{"compound": "wurtzite polymorph of AlN with As substituting for 4.17 of every 100 anions", "system": "no external stress, supercell composition Al48N46As2", "method": "r2SCAN+rVV10", "remark": "this method missed its lab check", "electromechanical coupling kt² [%]": 5.8}
{"compound": "Sc-substituted wurtzite GaN (8.33% cation-site substitution)", "system": "relaxed lattice parameters and positions (zero stress), one Ga44Sc4N48 SQS, no configurational averaging", "method": "r2SCAN", "remark": "not checked against measurements", "electromechanical coupling kt² [%]": 2.4}
{"compound": "In-substituted wurtzite AlN (41.7% cation-site substitution)", "system": "relaxed lattice parameters and positions (zero stress), one Al28In20N48 SQS, no configurational averaging", "method": "LDA", "remark": "the same calculation in r2SCAN+rVV10 missed its lab check", "electromechanical coupling kt² [%]": 5.3}
{"compound": "wurtzite GaN with 25% Mg and 25% Hf on the cation sublattice", "system": "relaxed lattice parameters and positions (zero stress), one Ga24Mg12Hf12N48 SQS, no configurational averaging", "method": "HSE06", "remark": "not checked against measurements", "electromechanical coupling kt² [%]": 23.1}